DFT results

Task: estimate the phonons alone in r²SCAN, at 300 K result for Zn5La [#191].
Answer: electron mean free path λ at room temperature (r2SCAN, with any SOC correction) 6.3 nm and phonon-limited electrical resistivity at room temperature (r2SCAN, including any spin-orbit correction) 30.84 μΩ·cm

Q: What does phonons alone in r²SCAN, at 300 K give for calcium subnitride (Ca2N) [#166]?
A: The electron mean free path λ at room temperature (r2SCAN, with any SOC correction) is 34.3 nm and the phonon-limited electrical resistivity at room temperature (r2SCAN, including any spin-orbit correction) is 9.77 μΩ·cm.

Task: estimate the phonons alone in r²SCAN, at 300 K result for B2 ZnSc.
Answer: electron mean free path λ at room temperature (r2SCAN, with any SOC correction) 5.5 nm and phonon-limited electrical resistivity at room temperature 20.49 μΩ·cm

Q: What does phonons alone in r²SCAN, at 300 K give for La4P3S [#65]?
A: The electron mean free path λ at room temperature (r2SCAN, with any SOC correction) is 13.3 nm and the phonon-limited electrical resistivity at room temperature (r2SCAN, including any spin-orbit correction) is 22.54 μΩ·cm.

Task: estimate the phonons alone in r²SCAN, at 300 K result for hexagonal pentatitanium trisilicide.
Answer: electron mean free path λ at room temperature (r2SCAN, with any SOC correction) 4.8 nm and phonon-limited electrical resistivity at room temperature 46.14 μΩ·cm
Experimentally, it has a resistivity of 55 μΩ cm (D8_8, Mn5Si3 type).

Task: estimate the the Boltzmann equation for a metal (on r²SCAN's electron-phonon coupling, with PBEsol's spin-orbit correction) result for Sc6SbS5 [#12].
Answer: electron mean free path λ at room temperature (r2SCAN, with any SOC correction) 3.0 nm, phonon-limited electrical resistivity at room temperature 58.99 μΩ·cm, r2SCAN resistivity of a square wire of width 8 nm at room temperature, including any spin-orbit correction 70.7 μΩ·cm, Drude momentum relaxation time of electrons at room temperature in r2SCAN, with any spin-orbit coupling correction included 6.1 fs, r2SCAN electrical resistivity anisotropy ratio (max/min, including any SOC correction) 1.50 and phonon-limited resistivity at room temperature along the most conductive direction (r2SCAN, with any spin-orbit correction) 51.93 μΩ·cm

Q: What does phonons alone in r²SCAN, at 300 K give for CdPdSm [#189]?
A: The electron mean free path λ at room temperature (r2SCAN, with any SOC correction) is 4.0 nm and the phonon-limited electrical resistivity at room temperature (r2SCAN, including any spin-orbit correction) is 52.32 μΩ·cm.

Task: estimate the phonons alone in r²SCAN, at 300 K result for Rh2V [#62].
Answer: electron mean free path λ at room temperature (r2SCAN, with any SOC correction) 2.2 nm and phonon-limited electrical resistivity at room temperature 75.77 μΩ·cm

Task: estimate the phonons alone in r²SCAN, at 300 K result for ZnTi2N [#63].
Answer: electron mean free path λ at room temperature (r2SCAN, with any SOC correction) 3.8 nm and phonon-limited electrical resistivity at room temperature (r2SCAN, including any spin-orbit correction) 54.64 μΩ·cm

Q: What does the Boltzmann equation for a metal (on r²SCAN's electron-phonon coupling, with PBEsol's spin-orbit correction) give for Y2PPo [R-3m]?
A: The electron mean free path λ at room temperature (r2SCAN, with any SOC correction) is 6.7 nm, the phonon-limited electrical resistivity at room temperature is 33.69 μΩ·cm, the r2SCAN resistivity of a square wire of width 8 nm at room temperature, including any spin-orbit correction is 42.1 μΩ·cm, the Drude momentum relaxation time of electrons at room temperature in r2SCAN, with any spin-orbit coupling correction included is 11.4 fs, the r2SCAN electrical resistivity anisotropy ratio (max/min, including any SOC correction) is 3.90 and the phonon-limited resistivity at room temperature along the most conductive direction (r2SCAN, with any spin-orbit correction) is 25.34 μΩ·cm.

Task: estimate the phonons alone in r²SCAN, at 300 K result for GaCu2Ca2 [#71].
Answer: electron mean free path λ at room temperature (r2SCAN, with any SOC correction) 8.9 nm and phonon-limited electrical resistivity at room temperature (r2SCAN, including any spin-orbit correction) 19.28 μΩ·cm

Task: estimate the phonons alone in r²SCAN, at 300 K result for Cu2Sr3Si3 [#63].
Answer: electron mean free path λ at room temperature (r2SCAN, with any SOC correction) 3.6 nm and phonon-limited electrical resistivity at room temperature (r2SCAN, including any spin-orbit correction) 77.58 μΩ·cm